{"compound": "the reaction CHCC* → CH* + C2* on Al/Ni-terminated NiAl(110)", "method": "rev-vdW-DF2", "C-C distance in the transition state (breaking bond) [Å]": 1.95, "magnitude of the transition state's imaginary frequency (rigid slab) [cm-1]": 352, "net Bader charge on the adsorbate in the transition state [e]": -2.50, "zero-point correction to the forward barrier [eV]": -0.06}